{"compound": "WAl5", "space_group": "R32", "system": "+3.6% uniaxial strain along [1-100], other dimensions held", "method": "HISS", "electronic DOS in a window of about ±0.2 eV centered on the Fermi energy [states/eV per atom]": 0.228, "E(ε) − E(0) [meV/atom]": 12.60, "uniaxial stress (tension positive) [GPa]": 6.876}
{"compound": "TiPtCuIn", "space_group": "F-43m, cubic", "system": "using the TiNiCuIn cell parameters", "method": "AM05", "electronic DOS in a window of about ±0.2 eV centered on the Fermi energy [states/eV per atom]": 0.358, "average vF [10⁵ m/s]": 2.858}
{"compound": "PtB", "space_group": "Cmcm", "method": "HISS", "electronic DOS in a window of about ±0.2 eV centered on the Fermi energy [states/eV per atom]": 0.220, "average vF [10⁵ m/s]": 8.456}
{"compound": "TaMo4", "space_group": "R-3m, rhombohedral", "method": "DFT (PBEsol)", "electronic DOS in a window of about ±0.2 eV centered on the Fermi energy [states/eV per atom]": 0.489}
{"compound": "AgNiP", "space_group": "F-43m, cubic", "method": "r2SCAN meta-GGA", "electronic DOS in a window of about ±0.2 eV centered on the Fermi energy [states/eV per atom]": 0.635, "average vF [10⁵ m/s]": 6.141, "intraband plasma frequency ωp (isotropic average) [eV]": 6.572, "direction-averaged resistivity scaling figure of merit (ρ0λ) [10⁻¹⁶ Ω m²]": 7.152}
{"compound": "zinc-blende Sn0.5Ge0.5", "system": "-1.5% equibiaxial strain in (110)", "method": "DFT (PBEsol)", "electronic DOS in a window of about ±0.2 eV centered on the Fermi energy [states/eV per atom]": 0.044, "E(ε) − E(0) [meV/atom]": 4.641, "mean in-plane stress (negative in compression) [GPa]": -1.649}
{"compound": "VS2", "space_group": "P42/mnm, tetragonal", "method": "DFT-LDA", "electronic DOS in a window of about ±0.2 eV centered on the Fermi energy [states/eV per atom]": 0.778}
{"compound": "MnNi2Al", "space_group": "Fm-3m", "method": "vdW-DF-C09", "electronic DOS in a window of about ±0.2 eV centered on the Fermi energy [states/eV per atom]": 0.678, "average vF [10⁵ m/s]": 4.185, "spin polarisation near the Fermi level [%]": -32.14, "highest spin moment of any atom [μ_B]": 3.137}
{"compound": "AgTeF6", "space_group": "Fm-3m, cubic", "method": "r2SCAN-L", "electronic DOS in a window of about ±0.2 eV centered on the Fermi energy [states/eV per atom]": 0.174}
{"compound": "NiAs-type ScTe", "system": "uniaxially strained by -1% along [1-100]", "method": "HISS", "electronic DOS in a window of about ±0.2 eV centered on the Fermi energy [states/eV per atom]": 0.457, "average vF [10⁵ m/s]": 5.097, "E(ε) − E(0) [meV/atom]": 0.584, "uniaxial stress (tension positive) [GPa]": -0.729}
{"compound": "SrPtZn", "space_group": "P4/nmm", "method": "DFT-LDA", "electronic DOS in a window of about ±0.2 eV centered on the Fermi energy [states/eV per atom]": 0.347}
{"compound": "Sb3Ga2PAs4", "space_group": "Imm2, orthorhombic", "method": "r2SCAN meta-GGA", "electronic DOS in a window of about ±0.2 eV centered on the Fermi energy [states/eV per atom]": 0.279}
{"compound": "CaCd3", "space_group": "Pm-3m, cubic", "method": "mTASK", "electronic DOS in a window of about ±0.2 eV centered on the Fermi energy [states/eV per atom]": 0.453, "average vF [10⁵ m/s]": 9.813}
{"compound": "ScCuGe", "space_group": "P-62m, hexagonal", "method": "HSE06 hybrid DFT", "electronic DOS in a window of about ±0.2 eV centered on the Fermi energy [states/eV per atom]": 0.109}
{"compound": "MgSn4Se5", "space_group": "R-3m, rhombohedral", "system": "-1% equibiaxial strain in (0001)", "method": "DFT (PBEsol)", "electronic DOS in a window of about ±0.2 eV centered on the Fermi energy [states/eV per atom]": 0.056, "E(ε) − E(0) [meV/atom]": 1.264, "mean in-plane stress (negative in compression) [GPa]": -0.741}
{"compound": "LaCuAl2Ga", "space_group": "I4mm, tetragonal", "system": "+3% equibiaxial strain in (001)", "method": "r2SCAN+SOC", "electronic DOS in a window of about ±0.2 eV centered on the Fermi energy [states/eV per atom]": 0.295, "E(ε) − E(0) [meV/atom]": 14.01, "mean in-plane stress (negative in compression) [GPa]": 3.832}
{"compound": "PtPd2", "space_group": "Cmcm, orthorhombic", "system": "uniaxially strained by -4.5% along [001]", "method": "HSE06 hybrid DFT", "electronic DOS in a window of about ±0.2 eV centered on the Fermi energy [states/eV per atom]": 1.031}
{"compound": "TiTaNi", "space_group": "Fmmm, orthorhombic", "method": "HSE06 hybrid DFT", "electronic DOS in a window of about ±0.2 eV centered on the Fermi energy [states/eV per atom]": 0.687}
{"compound": "YScCdAg", "space_group": "F-43m", "method": "vdW-DF3-opt1", "electronic DOS in a window of about ±0.2 eV centered on the Fermi energy [states/eV per atom]": 1.010, "average vF [10⁵ m/s]": 3.234}
{"compound": "ReFeB2", "space_group": "Amm2, orthorhombic", "method": "HSE06 hybrid DFT", "electronic DOS in a window of about ±0.2 eV centered on the Fermi energy [states/eV per atom]": 0.332, "spin polarisation near the Fermi level [%]": -11.65, "highest spin moment of any atom [μ_B]": 2.938}
{"compound": "BaSrPdAg", "space_group": "F-43m, cubic", "method": "MS-PBEl", "electronic DOS in a window of about ±0.2 eV centered on the Fermi energy [states/eV per atom]": 0.577, "average vF [10⁵ m/s]": 5.398}
{"compound": "Ti3Se4Te2", "space_group": "P3m1, trigonal", "system": "using the Hf3Se4Te2 cell parameters", "method": "r2SCAN+rVV10", "remark": "doubtful: the average over energy may be far from the value at the Fermi level itself, and can even change the other way", "electronic DOS in a window of about ±0.2 eV centered on the Fermi energy [states/eV per atom]": 0.358}
{"compound": "TiPt3", "space_group": "I4/mmm", "method": "rMS-RPBEl", "electronic DOS in a window of about ±0.2 eV centered on the Fermi energy [states/eV per atom]": 0.598, "average vF [10⁵ m/s]": 3.378}
{"compound": "Li2Hg2PSb", "space_group": "R3m, rhombohedral", "system": "uniaxially strained by -1% along [1-100]", "method": "HSE06 hybrid DFT", "electronic DOS in a window of about ±0.2 eV centered on the Fermi energy [states/eV per atom]": 0.033, "E(ε) − E(0) [meV/atom]": 0.427, "uniaxial stress (tension positive) [GPa]": -0.625}